Simulation summary

Task: estimate the DD-PBE0 on HSE06 geometries result for a defect pair of a carbon-on-nitrogen substitution and a scandium-on-aluminum substitution in 2H-aluminum nitride (charge 0, spin 1/2, about C3v symmetry, nucleus: N with 4 Al at 1.88 to 1.90 Å, 3.16 Å from the atom with the most spin, mean of 6 alike).
Answer: isotropic ¹⁴N hfcc -0.41 MHz, dipolar hyperfine coupling T of ¹⁴N (A∥ = A_iso + 2T) 0.11 MHz, ¹⁴N NQCC -0.27 MHz and net unpaired spin inside the atomic Voronoi polyhedron 0.000 electrons